Crystal & Case & Functional & Remark & Energy of the molecule beside the bond before it reacts (relative to the free gas and the empty glass) [eV] \\
\hline
a-SiCN:H with 39 at.% H (modeled as Si36N22C28H54) & reaction Si-H + HBr → Si-Br + H2 of one molecule with one Si-H bond, for a single site chosen for its low-energy transition state, bond length 1.5 Å, the Si under attack bound to 1 H, 1 N and 2 C and the departing H to 1 Si & PBE0-D3(BJ) on r²SCAN+rVV10 geometries & not checked against measurements; the glass is a bond-switching model & -0.42 \\